First-principles data

| compound | symmetry | system | functional | remark | mean electron effective mass [electron masses] | experiment |
|---|---|---|---|---|---|---|
| Pb2TiSnO6 | P4mm | - | rVV10 | - | 0.47 | - |
| 14H-silicon carbide | P3m1 | -1.5% biaxial strain in the (10-10) plane | GFN1-xTB (tight binding) | - | 0.64 | unstrained SiC (alpha, wurtzite, P63mc): electron mass 0.6 m_e (300 K) |
| orthorhombic zinc silicon nitride | Pna2_1 | +1.5% uniaxial strain along [100] | DFT (PBEsol) | - | 0.33 | - |
| Na2LiGa3S3Se3 | P31c | - | DFT (PBE) | - | 0.43 | - |
| ordered BiInSe0.5Te2.5 | - | 2D sheet | DFT (PBE) | doubtful | 0.31 | - |
| ordered Sn0.125Si0.875C | R3m | - | DFT (PBE) | - | 0.47 | - |
| TiWO5 | I4mm | - | vdW-DF-cx | doubtful | 0.37 | - |
| ordered Hf0.5Ti0.5O2 | P-42_1m | - | AM05 | doubtful | 3.49 | - |
| ordered Mg0.125Cd0.125Zn0.75O | Cm | +1% biaxial strain in the (001) plane | DFT-LDA | - | 0.16 | - |
| ordered GeHf0.5Zr0.5O3 | I4mm | at 6 GPa | DFT (PBE) | - | 0.48 | - |
| SrAl2SnO6 | I-42m | at 4 GPa | DFT (r2SCAN) | - | 0.39 | - |
| Ge2Ga2O5 | P-3m1 | - | DFT-LDA | - | 0.19 | - |
| ordered Ba0.25Sr0.75SiN2 | Cm | +1.5% biaxial strain in the (001) plane | revPBE+D3(BJ) | - | 0.43 | - |
| SnPbO2 | Cmc2_1 | - | rev-vdW-DF2 | doubtful | 0.29 | - |
| ordered AlAs0.75Sb0.25 | Cm | - | DFT (PBEsol) | doubtful | 0.32 | - |
| ordered GaTe0.25Se0.5S0.25 | Cm | +2.4% biaxial strain in the (001) plane | DFT (PBEsol) | - | 0.19 | - |
| ZrSn3S8 | - | 2D sheet, +1.5% uniaxial strain in its plane, at right angles to a shortest lattice vector, other dimensions held | DFT (PBE) | - | 0.39 | - |
| ordered Sn0.5Ge1.5SiN4 | Pm | - | DFT (PBE) | - | 0.29 | - |
| InGa2Al2As5 | Cm | +1% uniaxial strain along [010] | DFT (PBE) | - | 0.04 | - |
| KBiSn2O6 | Amm2 | - | r2SCAN+rVV10 | - | 0.31 | - |
| ordered Zn0.5Cd0.5GeO3 | R3 | - | r2SCAN+D3(BJ) | - | 0.22 | - |
| LiCrOS | P3m1 | - | DFT (PBEsol) | not the ground state | 0.75 | - |
| ordered Sn0.5Si0.5Se2 | C2 | -1.5% biaxial strain in the (010) plane | DFT (PBE) | - | 0.46 | - |
| ordered BaZr0.5Ti0.5O3 | Fm-3m | - | DFT-LDA | - | 0.57 | - |